First-principles data

## PdIrGe [P4/nmm], same cell size and shape as PdNiGe
SCAN results
D(E) averaged from about 0.2 eV below to about 0.2 eV above E<sub>F</sub>: 0.569 states/eV per atom

## AuBiTeSe [R3m]
LAK results
D(E) averaged from about 0.2 eV below to about 0.2 eV above E<sub>F</sub>: 0.250 states/eV per atom
⟨v<sub>F</sub>⟩: 6.854 10⁵ m/s

## B2 RuAl [Pm-3m], -2.4% uniaxial deformation along [110]
r²SCAN results
D(E) averaged from about 0.2 eV below to about 0.2 eV above E<sub>F</sub>: 0.732 states/eV per atom
⟨v<sub>F</sub>⟩: 5.909 10⁵ m/s
E<sub>strained</sub> − E<sub>unstrained</sub>: 7.875 meV/atom
uniaxial stress (tension positive): -7.971 GPa

## rock-salt LaTe [Fm-3m]
PBEsol results
D(E) averaged from about 0.2 eV below to about 0.2 eV above E<sub>F</sub>: 0.670 states/eV per atom
⟨v<sub>F</sub>⟩: 6.624 10⁵ m/s

## TiSeTe, 2D sheet, same cell size and shape as HfSeTe
PBE results
D(E) averaged from about 0.2 eV below to about 0.2 eV above E<sub>F</sub>: 0.247 states/eV per atom

## Sn<sub>2</sub>SiGe<sub>3</sub> [P3m1]
r²SCAN results
D(E) averaged from about 0.2 eV below to about 0.2 eV above E<sub>F</sub>: 0.029 states/eV per atom

## AlGa<sub>3</sub>P<sub>2</sub>Sb<sub>2</sub> [Cm]
PBE results
D(E) averaged from about 0.2 eV below to about 0.2 eV above E<sub>F</sub>: 0.317 states/eV per atom

## NiAs-type MnTe, -1% uniaxial deformation along [1-100]
PBE results
remark: doubtful
D(E) averaged from about 0.2 eV below to about 0.2 eV above E<sub>F</sub>: 0.170 states/eV per atom

## HfSnSe2Te2, sheet
PBE results
remark: doubtful
D(E) averaged from about 0.2 eV below to about 0.2 eV above E<sub>F</sub>: 0.193 states/eV per atom

## TiMoCN [R3m]
PBE results
D(E) averaged from about 0.2 eV below to about 0.2 eV above E<sub>F</sub>: 0.393 states/eV per atom
⟨v<sub>F</sub>⟩: 5.160 10⁵ m/s

## RhCu<sub>2</sub> [I4/mmm]
PBEsol results
D(E) averaged from about 0.2 eV below to about 0.2 eV above E<sub>F</sub>: 1.024 states/eV per atom
⟨v<sub>F</sub>⟩: 3.248 10⁵ m/s

## CoZnAsBr [R3m], biaxial ε<sub>∥</sub> = -2.4%, (0001) plane
PBE results
D(E) averaged from about 0.2 eV below to about 0.2 eV above E<sub>F</sub>: 0.325 states/eV per atom
⟨v<sub>F</sub>⟩: 3.349 10⁵ m/s

## A15 Ta<sub>3</sub>Sn, under biaxial strain of +2.4% in the (001) plane, other dimensions fixed
LDA results
D(E) averaged from about 0.2 eV below to about 0.2 eV above E<sub>F</sub>: 1.145 states/eV per atom

## B2 WMo [Pm-3m], biaxial ε<sub>∥</sub> = -0.75%, (001) plane
r²SCAN results
D(E) averaged from about 0.2 eV below to about 0.2 eV above E<sub>F</sub>: 0.470 states/eV per atom
E<sub>strained</sub> − E<sub>unstrained</sub>: 3.248 meV/atom
average in-plane stress (tensile positive): -4.485 GPa

## TaWMo<sub>2</sub>P<sub>4</sub> [P3m1]
PBE results
D(E) averaged from about 0.2 eV below to about 0.2 eV above E<sub>F</sub>: 0.798 states/eV per atom

## Ti [Fm-3m]
PBE results
D(E) averaged from about 0.2 eV below to about 0.2 eV above E<sub>F</sub>: 1.716 states/eV per atom
⟨v<sub>F</sub>⟩: 3.385 10⁵ m/s
VRH shear modulus G: 36.95 GPa
polycrystalline Young's modulus (Hill): 99.66 GPa
single-crystal elastic constant C11: 134.4 GPa
single-crystal elastic constant C12: 97.41 GPa
measured: Ti (hcp, P63/mmc): Young's modulus 117 GPa; Ti (phase not stated): shear modulus 44 GPa (298 K, from measured Young's modulus and Poisson's ratio, impulse excitation)

## MnPtNi<sub>6</sub> [Pmm2]
r²SCAN results
D(E) averaged from about 0.2 eV below to about 0.2 eV above E<sub>F</sub>: 1.078 states/eV per atom
spin polarization P close to the Fermi level: -71.95 %
largest single-site spin moment (m<sub>max</sub>): 3.617 μB

## Fe<sub>4</sub>CoNi<sub>3</sub> [I4/mmm]
PBEsol results
D(E) averaged from about 0.2 eV below to about 0.2 eV above E<sub>F</sub>: 0.878 states/eV per atom
largest single-site spin moment (m<sub>max</sub>): 2.483 μB

## B1 ScN, biaxial ε<sub>∥</sub> = -1%, (001) plane
PBEsol results
D(E) averaged from about 0.2 eV below to about 0.2 eV above E<sub>F</sub>: 0.033 states/eV per atom
E<sub>strained</sub> − E<sub>unstrained</sub>: 3.655 meV/atom
average in-plane stress (tensile positive): -5.109 GPa

## Sr2HfRuO6 [P4/mmm, No. 123]
LDA results
D(E) averaged from about 0.2 eV below to about 0.2 eV above E<sub>F</sub>: 0.421 states/eV per atom
largest single-site spin moment (m<sub>max</sub>): 0.000 μB

## CoIr<sub>3</sub>Si<sub>4</sub> [Pm]
optB88-vdW results
D(E) averaged from about 0.2 eV below to about 0.2 eV above E<sub>F</sub>: 0.384 states/eV per atom

## ZrTa<sub>4</sub>C<sub>5</sub> [C2/m], biaxial ε<sub>∥</sub> = +1.6%, (001) plane
r²SCAN results
D(E) averaged from about 0.2 eV below to about 0.2 eV above E<sub>F</sub>: 0.279 states/eV per atom
E<sub>strained</sub> − E<sub>unstrained</sub>: 12.57 meV/atom
average in-plane stress (tensile positive): 10.58 GPa

## HfTi<sub>2</sub> [C2/m], -1.2% uniaxial deformation along [001]
r²SCAN results
D(E) averaged from about 0.2 eV below to about 0.2 eV above E<sub>F</sub>: 0.940 states/eV per atom
E<sub>strained</sub> − E<sub>unstrained</sub>: 1.240 meV/atom
uniaxial stress (tension positive): -1.603 GPa

## Mo2TiN3 [P-6m2]
r²SCAN results
D(E) averaged from about 0.2 eV below to about 0.2 eV above E<sub>F</sub>: 0.341 states/eV per atom

## rock-salt YSb [Fm-3m]
PBE results
D(E) averaged from about 0.2 eV below to about 0.2 eV above E<sub>F</sub>: 0.143 states/eV per atom

## R8 Ge, biaxial ε<sub>∥</sub> = -0.75%, (11-20) plane
PBEsol results
D(E) averaged from about 0.2 eV below to about 0.2 eV above E<sub>F</sub>: 0.132 states/eV per atom
E<sub>strained</sub> − E<sub>unstrained</sub>: 0.988 meV/atom
average in-plane stress (tensile positive): -0.995 GPa

## CuCrNI [R3m]
LDA results
remark: not the ground state
D(E) averaged from about 0.2 eV below to about 0.2 eV above E<sub>F</sub>: 0.573 states/eV per atom
⟨v<sub>F</sub>⟩: 2.412 10⁵ m/s
spin polarization P close to the Fermi level: 55.54 %
largest single-site spin moment (m<sub>max</sub>): 2.737 μB

## Co<sub>3</sub>PdSi<sub>4</sub> [R3]
LDA (VWN) results
D(E) averaged from about 0.2 eV below to about 0.2 eV above E<sub>F</sub>: 0.430 states/eV per atom

## LiInAuSn [F-43m]
r2SCAN+SOC results
D(E) averaged from about 0.2 eV below to about 0.2 eV above E<sub>F</sub>: 0.420 states/eV per atom

## GaTe [P6<sub>3</sub>/mmc], same cell size and shape as GaSe
PBE+D4 results
D(E) averaged from about 0.2 eV below to about 0.2 eV above E<sub>F</sub>: 0.052 states/eV per atom

## TlCrS<sub>2</sub> [R3m]
PBE results
D(E) averaged from about 0.2 eV below to about 0.2 eV above E<sub>F</sub>: 0.399 states/eV per atom
⟨v<sub>F</sub>⟩: 2.622 10⁵ m/s
spin polarization P close to the Fermi level: 52.39 %
largest single-site spin moment (m<sub>max</sub>): 2.813 μB

## Pt2Si [P63/mmc]
PBEsol results
D(E) averaged from about 0.2 eV below to about 0.2 eV above E<sub>F</sub>: 0.410 states/eV per atom